DFT results

[HSE06] cotunnite (lead chloride) (#62): calculated least direct gap = 4.97 eV; vs experimental value: band gap 4.88 eV (orthorhombic, 298 K)
[r2SCAN+rVV10] KOH·4H₂O (#35): calculated least direct gap = 5.30 eV
[r2SCAN] MoBeB (#63): volume = 10.4 Å³/atom
[r2SCAN] LuAuAl (#189): density = 11.16 g/cm³, energy above competing phases = -82 meV/atom, cohesive energy = 4.63 eV/atom, states at Fermi level = 0.49 per eV per atom
[r2SCAN] LaRhIn (#189), spin-unpolarized: density = 8.49 g/cm³, cohesive energy = 4.73 eV/atom, states at Fermi level = 0.78 per eV per atom
[r2SCAN] Fe₂HfGe (#225): net magnetic moment = 0.00 μB/atom
[r2SCAN+D4] LuCuTe2 (P3m1): formation energy = -0.96 eV/atom
[r2SCAN] YZrSb (#139), (001) facet: work function = 2.41 eV